First-principles data

Si(SiH3)3-H + H2O (aqueous Si–H cleavage, HF-assisted, Si cluster model), explicit solvation by 3 further H2O, 1 mol dm⁻³ etchant, by an associative mechanism by LC-ωPBE-D3(BJ)/SMD//B3LYP-D4 (remark: this method missed its lab check; the change with temperature is unreliable) -> log10 of the Eyring rate constant per bond (s⁻¹) at 80 °C and 1 M etchant -9.2